Within B3LYP-D4/C-PCM, the second transition state in the aqueous cleavage of the Si-C bond of Si(OH)2F-CH3 (a cluster model of a low-k organosilicate) by OH⁻ (3 further explicit waters, etchant at 1 mol/L, associative path; at this point: Si-C breaks and 2 H transfers) is found to have a Si-C distance (bond to the leaving group) of 2.718 Å and a magnitude of the imaginary frequency of 347 cm-1. Within B3LYP-D4/C-PCM, the second transition state in the aqueous cleavage of the Si-C bond of SiF3-CH3 (a cluster model of a low-k organosilicate) by acid hydrolysis with H3O⁺ (1 further explicit water, etchant at 1 mol/L, associative path; at this point: Si-O forms, Si-C breaks and H transfer) is found to have a Si-C distance (bond to the leaving group) of 2.002 Å, a magnitude of the imaginary frequency of 1044 cm-1, a Si-O distance (forming bond) of 2.896 Å and an angle between the forming bond and the bond to the leaving group of 62 degrees.